Computed values

amorphous In-Ga-Zn oxide (In:Ga:Zn = 3:1:2), In atom (bonded to 5 O; to 6 O without the defect; 2.35 Å from the defect) at an O vacancy (charge 0; the missing O was bonded to 2 In and 1 Ga; nearest metals In at 1.7 Å, In at 2.3 Å, Ga at 2.4 Å, Ga at 3.1 Å and Zn at 3.5 Å)
functional: LAK on r²SCAN geometries
remark: such values missed their lab check, which had only other elements; a learned potential made the glass; it may ionize in a larger cell
¹¹⁵In nuclear quadrupole coupling constant (C_Q): -266 MHz

am-InGaZnO4, In atom (bonded to 5 O; 3.92 Å from the defect) at interstitial H (charge +1; as a hydroxyl; nearest metals Zn at 2.2 Å, In at 2.5 Å, In at 2.6 Å, Ga at 2.6 Å and In at 2.7 Å)
functional: r2SCAN
remark: such values missed their lab check, which had only other elements; a learned potential made the glass
¹¹⁵In nuclear quadrupole coupling constant (C_Q): 237 MHz
EFG tensor asymmetry: 0.72

amorphous In-Ga-Zn oxide (In:Ga:Zn = 5:1:6), In atom (bonded to 5 O; to 6 O without the defect; 2.24 Å from the defect) at an O vacancy (charge +2; the missing O was bonded to 4 In; nearest metals In at 1.8 Å, In at 2.2 Å, In at 2.2 Å, In at 2.8 Å and In at 3.6 Å)
functional: r2SCAN
remark: such values missed their lab check, which had only other elements; a learned potential made the glass; includes a lasting rearrangement of the glass
¹¹⁵In nuclear quadrupole coupling constant (C_Q): -221 MHz
EFG tensor asymmetry: 0.64

amorphous In-Ga oxide (In:Ga = 3:1), In atom (bonded to 5 O; to 6 O without the defect; 3.83 Å from the defect) at interstitial H (charge -1; as H on metal; nearest metals In at 1.9 Å, In at 2.0 Å, Ga at 2.8 Å, Ga at 3.2 Å and In at 3.4 Å)
functional: HSE06 on r²SCAN geometries
remark: such values missed their lab check, which had only other elements; a learned potential made the glass; usually not the lowest form at this charge
¹¹⁵In nuclear quadrupole coupling constant (C_Q): 136 MHz

amorphous phase of In-Ga-Zn-O with 3:1:1 cation stoichiometry, In atom (bonded to 5 O; 3.64 Å from the defect) at interstitial H (charge -1; as a hydroxyl; nearest metals In at 2.7 Å, In at 2.7 Å, In at 3.0 Å, In at 3.3 Å and In at 3.5 Å)
functional: LAK on r²SCAN geometries
remark: such values missed their lab check, which had only other elements; a learned potential made the glass; it may ionize in a larger cell; metals trap two of the electrons, and in HSE06 such forms are almost never as stable as charge +1
¹¹⁵In nuclear quadrupole coupling constant (C_Q): 256 MHz

amorphous phase of In-Ga-Zn-O with 2:1:1 cation stoichiometry, In atom (bonded to 5 O; 3.52 Å from the defect) at an O vacancy holding two H (charge 0; as two H on metals; the missing O was bonded to 4 In; nearest metals In at 1.9 Å, In at 2.4 Å, In at 2.6 Å, In at 3.5 Å and In at 3.6 Å)
functional: r2SCAN
remark: such values missed their lab check, which had only other elements; a learned potential made the glass; includes a lasting rearrangement of the glass
¹¹⁵In nuclear quadrupole coupling constant (C_Q): 184 MHz
EFG tensor asymmetry: 0.52

amorphous phase of In-Ga-Zn-O with 4:1:1 cation stoichiometry, In atom (bonded to 6 O at 2.04 to 2.33 Å), melt-quench model no. 2, without defects
functional: HSE06 on r²SCAN geometries
remark: such values missed their lab check, which had only other elements; a learned potential made the glass; the sign means little, as η is near 1
¹¹⁵In nuclear quadrupole coupling constant (C_Q): -149 MHz

amorphous oxide of In and Zn in the atomic ratio 1:3, In atom (bonded to 6 O; 3.31 Å from the defect) at interstitial H (charge -1; as a hydroxyl; nearest metals Zn at 2.2 Å, Zn at 2.4 Å, Zn at 2.4 Å, In at 2.6 Å and Zn at 2.7 Å)
functional: HSE06 on r²SCAN geometries
remark: such values missed their lab check, which had only other elements; a learned potential made the glass; it may ionize in a larger cell; metals trap two of the electrons, and in HSE06 such forms are almost never as stable as charge +1; includes a lasting rearrangement of the glass
¹¹⁵In nuclear quadrupole coupling constant (C_Q): -300 MHz

amorphous phase of In-Ga-Zn-O with 2:2:1 cation stoichiometry, In atom (neighbours O at 2.10, 2.11, 2.13, 2.14 and 2.28 Å; nearest metal Zn at 3.10 Å; 3.76 Å from the defect) at interstitial H (charge +1; as a hydroxyl; nearest metals Ga at 2.3 Å, Ga at 2.5 Å, Ga at 2.6 Å, In at 2.7 Å and In at 3.5 Å)
functional: HSE06 on r²SCAN geometries
remark: such values missed their lab check, which had only other elements; a learned potential made the glass; includes a lasting rearrangement of the glass; the sign means little, as η is near 1
¹¹⁵In nuclear quadrupole coupling constant (C_Q): -174 MHz
EFG tensor asymmetry: 0.96

amorphous oxide of In and Ga in the atomic ratio 2:1, In atom (bonded to 5 O; to 6 O without the defect; 3.40 Å from the defect) at an O vacancy holding one H (charge -1; as H on metal; the missing O was bonded to 2 In and 1 Ga; nearest metals In at 1.4 Å, In at 1.9 Å, Ga at 2.2 Å, In at 3.4 Å and In at 3.4 Å)
functional: LAK on r²SCAN geometries
remark: such values missed their lab check, which had only other elements; a learned potential made the glass; metals trap two of the electrons, and in HSE06 such forms are almost never as stable as charge +1
¹¹⁵In nuclear quadrupole coupling constant (C_Q): -259 MHz

amorphous In-Zn oxide (In:Zn = 5:1), In atom (bonded to 6 O at 2.12 to 2.53 Å), defect-free, quenched sample 1
functional: LAK on r²SCAN geometries
remark: such values missed their lab check, which had only other elements; a learned potential made the glass
¹¹⁵In nuclear quadrupole coupling constant (C_Q): 271 MHz

am-In2O3, In atom (bonded to 6 O; 2.73 Å from the defect) at interstitial H (charge +1; as a hydroxyl; nearest metals In at 2.5 Å, In at 2.6 Å, In at 2.7 Å, In at 2.7 Å and In at 2.7 Å)
functional: HSE06 on r²SCAN geometries
remark: such values missed their lab check, which had only other elements; a learned potential made the glass
¹¹⁵In nuclear quadrupole coupling constant (C_Q): 373 MHz